According to LDA, AlGa₄InN₆ in Cm (+1% uniaxial strain along [100]) has a V/N of 11.6 Å³ per atom.
At the EAM (force field) level, Ni₃Co₂Fe in P2/m (+1.5% biaxial strain in the (001) plane) shows a V/N of 11.3 Å³ per atom.
At the r²SCAN level, Mg₄Cd₃O₇ in Imm2 (-0.5% uniaxial strain along [010]) shows a V/N of 13.6 Å³ per atom.
According to rigid-ion Morse (force field), Zr₂GeSiO₈ in C2 (remark: doubtful) has a V/N of 25.5 Å³ per atom.